Calculated properties

Formula & Symmetry & Case & Method & Remark & Result \\
\hline
single W atom adsorbed at the B step edge (triangular microfacet) of Mg(0001) & - & - & GGA-PBEsol & the same calculation in r2SCAN+rVV10 missed its lab check on metal adatoms; the adatom is metastable, as it's lower once it enters or rearranges the surface; functionals disagree on its spin & E$_{ads}$ at the step foot (vs. free atom, negative = bound) -3.970 eV \\
interstitial O near the interface of amorphous HfO2 on amorphous Al2O3 & - & 0.9 Å into the amorphous Al2O3 from interface 2, bonded to 2 O at charge +2, bonded to 2 Al + 2 Hf at charge -2 & HSE & one site in one model; the glass itself may hold the carrier; the defect moves or rebonds away from this site; not converged with the cell's size; its depth differs with its charge; this method missed its lab check & +2/0 CTL referenced to the VBM of amorphous HfO$_{2}$ 0.80 eV; E$_{c}$ − E(+2/0), amorphous HfO$_{2}$ 4.75 eV; +2/0 CTL referenced to the VBM of amorphous Al$_{2}$O$_{3}$ 0.59 eV; E$_{c}$ − E(+2/0), amorphous Al$_{2}$O$_{3}$ 4.85 eV \\
beta-Si3N4 & P63/m & Cd on Si's site, charge -1, spin 1/2, about Cs symmetry, nucleus: Si with 4 N at 1.72 to 1.73 Å, 1.73 Å from the atom with the most spin, the higher in isotropic coupling's size of 2 such & DD-PBE0 on HSE06 geometries & the isotropic part lacks core polarization & isotropic hyperfine interaction with the ²⁹Si nucleus 29.5 MHz; ²⁹Si anisotropic hyperfine parameter b (with A∥ = a + 2b) 0.18 MHz \\
Si-terminated IrSi(011) slab with one Ir atom substituted for Si in its uppermost atomic plane & - & b < a < c setting & r2SCAN+rVV10 on rescaled rev-vdW-DF2 geometries & the same calculation in rev-vdW-DF2 missed its lab check on pure metals; reference state: a whole plane shifted sideways, so it may depend on the slab's size & E$_{segr}$ from a like site at 4.5 Å depth to this site (negative if exothermic) -0.60 eV \\
GaAs & F-43m & interstitial Zn at the Ga core of the Lomer edge dislocation, Burgers vector 1/2⟨110⟩, line along ⟨110⟩, glide plane (001), core structure: 5/7 ring, one defect per 16.0 Å of line & r²SCAN & this method missed its lab check in Si; may be much too strong, as the cell's other dislocations add to the shear; the clean dislocation would itself be charged; includes the potential of a charged line, which depends on the cell; the crystal between the cell's cores is strongly sheared & segregation energy to the dislocation for charge state +2, sign chosen so that positive means attraction 1.42 eV \\
second transition state in the aqueous cleavage of the Si-Ge bond of SiH2-Ge on an edge of a ten-atom cage cut from silicon and capped with H, as on a (100) face, with Si elsewhere (a cluster model of SiGe) by OH⁻ & - & 3 further explicit waters, etchant at 1 mol/L, direct path with no adduct; at this point: H transfer & ωB97M-V/SMD//B3LYP-D4 & - & charge of the central Si in Knizia's intrinsic atomic orbital scheme 0.88 e; IAO-derived partial atomic charge on the Ge being displaced -0.26 e \\
reaction cyclo[CH2CH2CH2CHCHCH]* → chd* + H* on Mo/Si-terminated tetragonal MoSi2(110) & - & chd: 1,3-cyclohexadiene & r2SCAN+rVV10//rev-vdW-DF2 & not checked against measurements & energy of reaction with all species adsorbed separately -0.05 eV \\
bare W(110) & - & W atom (in ClOW; bonded to O and Cl, and to 3 W of the surface) of reacted WOCl4 (split into ClOW (on W) and 3 × Cl (on W)), coverage 0.88 per nm² & RPBE ΔSCF on r2SCAN+rVV10 geometries & its lab check passed, but had no case like this; other products may be lower; less sure for a transition metal in a compound & E$_{B}$(W 4f7/2) (E$_{F}$ = 0, calibrated to one experimental line) 31.49 eV; W 4f7/2 relative binding energy (substrate line set to zero) 0.10 eV \\
amorphous In-Ga-O with In:Ga = 1:2 & - & O atom (bonded to 3 In and 1 Ga; 2.64 Å from the defect) at an O vacancy holding one H (charge -1; as H on metal; the missing O was bonded to 1 In and 2 Ga; nearest metals Ga at 1.5 Å, In at 1.6 Å, Ga at 2.3 Å, Ga at 3.3 Å and In at 3.4 Å) & LAK on r2SCAN geometries & such values missed their lab check; a learned potential made the glass; metals trap two of the electrons, and in HSE06 such forms are almost never as stable as charge +1 & ¹⁷O NMR quadrupolar coupling parameter C_Q 2.77 MHz \\
gaseous Pd(NH2)(acac) & - & name: (acetylacetonato)(amido)palladium & binary-encounter-Bethe (BEB) theory on Hartree-Fock orbitals with an ωB97M-V threshold & not checked against measurements & Maxwellian electron-impact ionization rate coefficient at T$_{e}$ = 2 eV 5.6e-16 m³/s; Maxwellian electron-impact ionization rate coefficient at T$_{e}$ = 3 eV 4e-15 m³/s; Maxwellian electron-impact ionization rate coefficient at T$_{e}$ = 5 eV 2.5e-14 m³/s; Maxwellian electron-impact ionization rate coefficient at T$_{e}$ = 10 eV 1.3e-13 m³/s \\
Cu(CH$_{3}$NC(CH$_{3}$)NCH$_{2}$)* → Cu* + CH$_{3}$NC(CH$_{3}$)NCH$_{2}$* on Cu(111) & - & - & optB88-vdW//rev-vdW-DF2 & this method puts whole depositions too far uphill & energy of reaction with all species adsorbed separately 0.06 eV \\
an O vacancy with added 2 H near the interface of HfO2/SiO2 on Si0.75Ge0.25(001) strained to Si & - & 1.3 Å into the amorphous SiO2 from interface 1, the upper (001) face of Si0.75Ge0.25 against SiO2 & HSE & one site in one model; one charge is only metastable; this method missed its lab check & +2/0 trap level above the Si$_{0.75}$Ge$_{0.25}$ valence band edge -1.10 eV \\
hydroxylated α-cristobalite SiO$_{2}$(101) (single silanols, 4.9 OH/nm²) & - & reaction O-Y(MeCp)2* + H2O → O-Y(MeCp)(OH)* + MeCpH (co-reactant's ligand exchange; following O-H* + Y(MeCp)3 → O-Y(MeCp)2* + MeCpH; the grafted Y is bonded to one O and one OH of the surface), 1.63 nm² surface cell & HSE06-D3(BJ)//r2SCAN+rVV10 & - & vacuum-aligned lowest empty level of the slab after reaction and purge of any gaseous product -1.57 eV \\
hydroxylated ($\bar{1}$11) surface of monoclinic HfO$_{2}$ with 2.3 terminal and 2.3 bridging OH groups per nm² & - & reacted WCl6 (split into Cl5W (on Hf and O) and Cl (on Hf)), areal coverage of 0.76 per square nanometer & r2SCAN on r2SCAN+rVV10 geometries & other products may be lower & ΔE$_{vac}$ (adsorbate-covered minus adsorbate-free surface) 0.62 eV \\
alpha-Al2O3 & R-3c & interstitial Ru, charge -1, spin 1/2, about C1 symmetry, nucleus: Al with 6 O at 1.86 to 2.05 Å, 2.88 Å from the atom with the most spin & r2SCAN on HSE06 geometries & this charge is never the stable one & quadrupole coupling constant C$_{Q}$(²⁷Al) -6.73 MHz; net spin within the atom's Voronoi cell 0.014 electrons \\
In on Al's site near the interface of Al2O3 on As-terminated In0.5Ga0.5As(001) & - & 5.1 Å deep in a-Al$_{2}$O$_{3}$ from interface 1 (top As-terminated (001) surface of In$_{0.5}$Ga$_{0.5}$As), 5-fold O-coordinated site & HSE & one site in one model; shallow levels aren't counted & stable charge state for E$_{F}$ from E$_{V}$ to E$_{C}$ in In$_{0.5}$Ga$_{0.5}$As 0.00 e \\
an interstitial O2 molecule in amorphous In-Ga oxide (In:Ga = 1:5) & - & mean over sites beside voids, Fermi level at the conduction band minimum, against O2 gas & HSE & a learned potential made the glass; not checked against measurements, and a related check on crystals missed; without dispersion & ΔE$_{f}$ (charge 0) 1.07 eV; ΔE$_{f}$ (charge -1) 0.00 eV; ΔE$_{f}$ (charge -2) -0.70 eV \\
Al(CH3CH(CH2)CH3)2(Me-amd) adsorbed on Al-terminated RuAl(100) & - & Me-amd: N,N'-dimethylacetamidinate & optB88-vdW//rev-vdW-DF2 & the same calculation in rev-vdW-DF2 missed its lab check on binding energies & Gibbs free energy change on adsorption (harmonic) at 300 °C and 10 Pa 0.04 eV; Gibbs free energy change on adsorption (harmonic) at 400 °C and 10 Pa 0.38 eV \\
c-BP & - & Te on the P site, optimal growth conditions for doping, Te at 0 eV and P at -0.7 eV on a chemical-potential scale where the pure elements are 0 & r2SCAN with HSE06 band edges & not checked against measurements & E$_{form}$ at the VBM (q = +1) 1.62 eV; formation energy for E$_{F}$ in the middle of the band gap 2.60 eV \\
CH$_{3}$CH$_{2}$OH* dissociation to CH$_{3}$CH$_{2}$O* and H* on Rh(111) with 1.9 preadsorbed methylcyclopentadienyl groups per nm² & - & 1.57 nm² surface supercell & r2SCAN+rVV10//rev-vdW-DF2 & not checked against measurements; the slab's lower magnetic state isn't used & energy of reaction with all species adsorbed separately -0.28 eV \\
amorphous indium gallium zinc oxide with an atomic ratio of In:Ga:Zn = 1:4:1 & - & Ga atom (bonded to 4 O; to 5 O without the defect; 3.23 Å from the defect) at interstitial H (charge -1; as H on metal; nearest metals Ga at 1.7 Å, Zn at 1.9 Å, Ga at 2.5 Å, Ga at 2.6 Å and Ga at 3.2 Å) & HSE06 on r2SCAN geometries & such values missed their lab check; a learned potential made the glass; usually not the lowest form at this charge & ⁷¹Ga quadrupole coupling constant (C_Q) 16.0 MHz \\
HCOOH adsorbed on O-precovered Ru(0001) with 5.9 O atoms per nm² & - & 1.02 nm² surface supercell & optB88-vdW//rev-vdW-DF2 & the same calculation in rev-vdW-DF2 missed its lab check on clean surfaces & adsorption energy E$_{ads}$ (negative = bound) -1.05 eV; change in adsorption energy relative to the clean surface (positive = weaker binding) -0.18 eV \\
amorphous Ga-Zn-O with Ga:Zn = 1:5 & - & Ga atom (bonded to 4 O; 2.86 Å from the defect) at interstitial H (charge -1; as H on metal; nearest metals Zn at 1.7 Å, Zn at 1.7 Å, Ga at 2.9 Å, Zn at 3.2 Å and Zn at 3.2 Å) & HSE06 on r2SCAN geometries & such values missed their lab check; a learned potential made the glass; usually not the lowest form at this charge; the sign means little, as η is near 1 & ⁷¹Ga quadrupole coupling constant (C_Q) 16.0 MHz \\
monoclinic Ga$_{2}$O$_{3}$ & - & Fe–Ca defect pair ($\mathrm{Fe_{Ga}}$–$\mathrm{Ca_{Ga}}$), charge -1, spin 5/2, on the Ga site with 6 O at a mean 2.00 Å and the Ga site with 6 O at a mean 2.00 Å, about C1 symmetry, nucleus: O with 2 Ga at 1.82 to 1.92 Å and 1 Fe at 1.98 Å, 1.98 Å from the atom with the most spin & r2SCAN on HSE06 geometries & the sign means little, as η is near 1 & nuclear quadrupole coupling constant of ¹⁷O 3.93 MHz \\
magnesium oxide MgO & - & missing O atom, net magnetization 0 μB (q = +2), 1 μB (q = +1) & r²SCAN & - & ΔQ (+2/+1) 1.39 amu^½ Å; largest single-atom relaxation between charge states +2 and +1 0.09 Å \\
aluminum nitride AlN & - & vacancy–Sc defect pair ($\mathrm{v_{Al}}$–$\mathrm{Sc_{Al}}$), overall spin moment 1 μB when the defect charge is -2, 0 μB when it is -3, metastable arrangement when it is -2 & HSE & such values missed their lab check & reorganisation energy λ for q = -2, starting at the q = -3 equilibrium geometry 0.70 eV; S (q = -2, from the q = -3 geometry) 13; ħΩ (charge -2, -2/-3 configuration coordinate) 44 meV; reorganisation energy λ for q = -3, starting at the q = -2 equilibrium geometry 0.85 eV; S (q = -3, from the q = -2 geometry) 16; ħΩ (charge -3, -2/-3 configuration coordinate) 47 meV \\
added Ag atom in a-LaAlO$_{3}$ & - & charge q = +1, average of all cells & r²SCAN & a learned potential made the glass & Bader atomic charge of Ag at the TS of the hop 0.49 e; net spin moment at the transition state of migration 0.0 Bohr magnetons; distance between Ag and the closest neighboring atom in the activated state of migration 2.14 Å; deformation energy of the glass at the diffusion transition state 1.79 eV \\
amorphous In-Ga oxide (In:Ga = 2:1) & - & O atom (bonded to 3 In and 1 Ga at 1.90 to 2.30 Å), defect-free, quenched sample 5 & HSE06 on r2SCAN geometries & such values missed their lab check; a learned potential made the glass & ¹⁷O NMR quadrupolar coupling parameter C_Q 3.35 MHz \\
bare WC(0001), ending in W & - & ordered monolayer of the carboxylic acid C13H26O2 (R-COOH → RCOO* + ½ H2, R = dodecyl), molecular coverage 5.47 nm⁻², 2 per periodic cell & r2SCAN+rVV10 on rev-vdW-DF2 geometries & not checked against measurements; a carboxylate has bent over, and binds through its carbon too & ΔE$_{rxn}$ per molecule (vs uncoated surface + gas, negative if favourable) -3.14 eV \\
interstitial H in amorphous In-Al oxide (In:Al = 2:1) & - & - & HSE06 (relaxed in HSE06) & a learned potential made the glass; probably too shallow; leaves out levels buried in the valence band & standard deviation across sites of the occupied Kohn–Sham hydrogen level, in the -1 charge state 0.19 eV \\
F added to a regular Si-Si bond near the interface of SiO$_{2}$ on Si-strained Si$_{0.5}$Ge$_{0.5}$(001) & - & at a depth of 1.6 Å in the Si$_{0.5}$Ge$_{0.5}$ from interface 1 & HSE & one site in one model; the passivant doesn't stay bonded at the defect; its depth differs with its charge & net spin moment of the cell at charge 0 1 Bohr magnetons; F–Si bond length, the shortest bond of the F atom, in charge state 0 1.595 Å; IAO charge of the F atom, charge state 0 -0.54 e; maximum on-site spin moment from Hirshfeld partitioning, on Ge, charge state 0 0.54 Bohr magnetons \\
Au_4 cluster on monolayer MoSe$_{2}$ & - & no reaction with the surface & HSE06+D3(BJ)//r2SCAN+rVV10 & the same calculation in r2SCAN+rVV10 missed its lab check; the flat form isn't level & total energy difference, heaped or upright configuration minus flat-lying configuration -0.77 eV \\